Computed values

Crystal; System; Functional; Remark; Result
clean m-HfO2(-111); Cl atom (bonded to Hf of the surface) of the adsorbed product of the step TiCl3* → TiCl2* + Cl* (earlier: TiCl4 dissociates at its bond to Cl), surface coverage 0.76 nm⁻²; HSE06 ΔSCF on r²SCAN+rVV10 geometries; "not checked against measurements; the product may have lower forms"; Cl 2p3/2 core-electron binding energy shift (ΔCEBE) relative to Cl bound to Ti in an isolated TiCl4 molecule -2.71 eV
bare wurtzite ZnO(10-10); Cl atom (bonded to 2 Zn of the surface) of reacted SiMe3Cl (split into C3H9Si (on O) and Cl (on Zn)), coverage 0.75 per nm²; PBEsol ΔSCF on r²SCAN+rVV10 geometries; "not checked against measurements; other products may be lower"; Cl 2p3/2 binding energy shift relative to Cl bonded to Si in gas-phase trimethylchlorosilane -1.56 eV
Si(100)-(2×1) with one OH and one H coadsorbed on each dimer in a non-alternating arrangement along the row; "Cl atom (bonded to Sn; Cl-Sn 2.33 Å; one of 3 alike) of intact adsorbed SnCl4, surface coverage 0.85 nm⁻²"; HSE06 ΔSCF on r²SCAN+rVV10 geometries; "not checked against measurements; the surface is metastable, as it has a lower form; at best metastable, as a reacted form is lower; less sure, as electrons probably drifted into a level that the hole pulls down"; Cl 2p3/2 core-electron binding energy shift (ΔCEBE) relative to Cl bound to Sn in an isolated SnCl4 molecule -2.35 eV